Computed values

DFT (r2SCAN) gives GdCr3(BO3)4 (space group R32) a calculated density of 4.67 g/cm³, a formation energy ΔEcp relative to the most competing phases of 7 meV per atom and a cohesive energy per atom of 6.38 eV/atom.
r²SCAN+U+rVV10 predicts that LiVI3 (space group R3c) has a calculated density of 4.91 g/cm³ and a formation energy ΔEcp relative to the most competing phases of 58 meV per atom.
r²SCAN+rVV10 predicts that Ni2SeI (space group Pmmn) has a calculated density of 6.40 g/cm³, a formation energy ΔEcp relative to the most competing phases of 159 meV per atom, a cohesive energy per atom of 3.65 eV/atom and a DOS at the Fermi level of 0.75 per eV per atom.
DFT (r2SCAN) predicts that Ac2Ti3O9 (space group P4/mmm) has a calculated density of 6.72 g/cm³, a formation energy ΔEcp relative to the most competing phases of 24 meV per atom and a cohesive energy per atom of 6.89 eV/atom.
r²SCAN+rVV10 predicts that Rb2SnBr5Cl (space group I4mm) has a calculated density of 4.14 g/cm³, a formation energy ΔEcp relative to the most competing phases of 3 meV per atom and a cohesive energy per atom of 2.98 eV/atom.
DFT (PBE) gives elpasolite Cs2KTbF6 a calculated density of 4.29 g/cm³ and a formation energy ΔEcp relative to the most competing phases of -33 meV per atom.
DFT (r2SCAN) gives CaFe2As2 (space group I4/mmm) a calculated density of 5.39 g/cm³, a cohesive energy per atom of 4.01 eV/atom and a DOS at the Fermi level of 0.11 per eV per atom.
DFT (r2SCAN) predicts that IrTa3S6 (space group P63/mcm) (non-spin-polarized) has a calculated density of 8.93 g/cm³, a cohesive energy per atom of 5.94 eV/atom and a DOS at the Fermi level of 0.293 per eV per atom.
r²SCAN+rVV10 predicts that LiHg2Br5 (space group Cm) has a calculated density of 5.60 g/cm³, a formation energy ΔEcp relative to the most competing phases of 31 meV per atom and a cohesive energy per atom of 2.12 eV/atom.
DFT (PBE) gives Ho3IO8 (space group R-3m) a calculated density of 7.93 g/cm³.
r²SCAN+rVV10 predicts that KNaAu2O4 (space group P-1) has a calculated density of 7.48 g/cm³ and a cohesive energy per atom of 3.54 eV/atom.
As measured, RbCdI3·H2O (Cc) has a density of 3.9 g/cm³ (single crystal, measured density). r²SCAN+rVV10 predicts that RbCdI3·H2O (space group Cc) has a calculated density of 4.21 g/cm³, a formation energy ΔEcp relative to the most competing phases of 11 meV per atom and a cohesive energy per atom of 2.85 eV/atom.
r²SCAN+U predicts that Cd3Mn2O5 (space group R-3m) has a calculated density of 7.17 g/cm³, a formation energy ΔEcp relative to the most competing phases of 14 meV per atom and a DOS at the Fermi level of 0.02 per eV per atom.
r²SCAN+rVV10 predicts that Ag3CuF6 (space group P-31c) has a calculated density of 5.99 g/cm³, a formation energy ΔEcp relative to the most competing phases of 38 meV per atom and a cohesive energy per atom of 3.31 eV/atom.
DFT (r2SCAN) gives Tm6InAl (space group Fm-3m) a calculated density of 9.14 g/cm³ and a DOS at the Fermi level of 0.99 per eV per atom.
DFT (PBE) predicts that KMgBi (space group P4/nmm) has a calculated density of 4.37 g/cm³ and a cohesive energy per atom of 2.13 eV/atom.
r²SCAN+rVV10 gives Mn2PN3 (space group P1) a calculated density of 4.73 g/cm³, a formation energy ΔEcp relative to the most competing phases of 30 meV per atom and a cohesive energy per atom of 4.84 eV/atom.
DFT (r2SCAN) gives Mn5Al8 (space group I4/mmm) a calculated density of 4.22 g/cm³, a formation energy ΔEcp relative to the most competing phases of 103 meV per atom, a cohesive energy per atom of 3.64 eV/atom and a DOS at the Fermi level of 0.40 per eV per atom.
r²SCAN+D4 predicts that SbH3 (space group P213) has a calculated density of 2.91 g/cm³ and a formation energy ΔEcp relative to the most competing phases of 255 meV per atom.
r²SCAN+U gives Sr4NiRe2O12 (space group R-3m) a calculated density of 6.85 g/cm³ and a formation energy ΔEcp relative to the most competing phases of -5 meV per atom.
r²SCAN+D4 predicts that ZnGeI4 (space group Pm) has a calculated density of 4.68 g/cm³ and a formation energy ΔEcp relative to the most competing phases of 42 meV per atom.
DFT (PBE) gives Sn3Se4 (space group Cmc21) a calculated density of 5.33 g/cm³, a formation energy ΔEcp relative to the most competing phases of 19 meV per atom and a cohesive energy per atom of 3.23 eV/atom.
DFT (r2SCAN) predicts that Si2BON3 (space group P21/m) has a calculated density of 2.83 g/cm³, a formation energy ΔEcp relative to the most competing phases of 183 meV per atom and a cohesive energy per atom of 6.19 eV/atom.
DFT (PBE) gives RbLaO2 (space group P63/mmc) a calculated density of 5.28 g/cm³, a formation energy ΔEcp relative to the most competing phases of -84 meV per atom and a cohesive energy per atom of 5.40 eV/atom.
r²SCAN+rVV10 gives Ca2CrCl6 (space group P-1) a calculated density of 2.48 g/cm³, a formation energy ΔEcp relative to the most competing phases of 35 meV per atom and a cohesive energy per atom of 4.10 eV/atom.
DFT (PBE) gives Cs5GdS4 (space group P-4m2) a calculated density of 3.43 g/cm³, a formation energy ΔEcp relative to the most competing phases of 48 meV per atom and a cohesive energy per atom of 3.26 eV/atom.
Experimentally, CaCO3·6H2O (C2/c) has a density of 1.82 g/cm³ (273 K, directly measured density). r²SCAN+rVV10 gives CaCO3·6H2O (space group C2/c) a calculated density of 1.93 g/cm³, a formation energy ΔEcp relative to the most competing phases of -4 meV per atom and a cohesive energy per atom of 4.14 eV/atom.
DFT (r2SCAN) predicts that NaTl2CuCl5 (space group C2/c) has a calculated density of 4.63 g/cm³, a formation energy ΔEcp relative to the most competing phases of 55 meV per atom and a cohesive energy per atom of 2.93 eV/atom.
DFT (PBEsol) gives Ag3VS4 (space group P-43m) a calculated density of 4.14 g/cm³.
DFT (PBEsol) gives SrPr3IrP3 (space group R-3m) a calculated density of 6.04 g/cm³ and a DOS at the Fermi level of 0.39 per eV per atom.
DFT (r2SCAN) predicts that KBe2H5 (space group P6mm) has a calculated density of 1.21 g/cm³, a formation energy ΔEcp relative to the most competing phases of -2 meV per atom and a cohesive energy per atom of 2.73 eV/atom.
DFT (r2SCAN) predicts that KNbF6 (space group Fm-3m) has a calculated density of 2.17 g/cm³, a formation energy ΔEcp relative to the most competing phases of 13 meV per atom and a cohesive energy per atom of 4.96 eV/atom.